Simulation summary

tetragonal PdPtRhV (space group P4mm) / DFT (PBEsol) / formation energy: -0.3 eV per atom
Mg4Sn2S3Se3 (space group Cm) / MACE-MPA-0 (machine-learned potential) / formation energy: -0.9 eV per atom